DFT results

When a free-standing 0.63 nm thick (110) film of TaC (Fm-3m) (4 atomic layers, 300 K, current along [1-10], by projection on atomic spheres) is calculated with r²SCAN, the ballistic conductance projected onto layer 1 from the top (Ta + C), normalized to the total is 32.3 % and the ballistic conductance projected onto layer 2 from the top (Ta + C), normalized to the total is 17.7 %.